First-principles data

Mo(N(CH<sub>3</sub>)<sub>2</sub>)4/CH<sub>3</sub>CH<sub>2</sub>OH thermal ALD process for Mo on Mo(110), doses: 10 Pa for 2 s then 100 Pa for 10 s, with 5 s purges by a mean-field microkinetic model on r²SCAN+rVV10//rev-vdW-DF2 (worse than guessing on published processes) (remark: this model missed its lab check; the model has no sink for the precursor's carbon, so any that stays limits growth; saturation is unsure, as dense layers rebuild the surface; no growth of Mo, with solid C favoured; that may be false, as this functional puts deposition too far uphill) → net GPC (Mo, 100 °C) 0.00 atoms/nm², net GPC (Mo, 200 °C) 0.00 atoms/nm², net GPC (Mo, 300 °C) 0.00 atoms/nm², net GPC (Mo, 400 °C) 0.00 atoms/nm²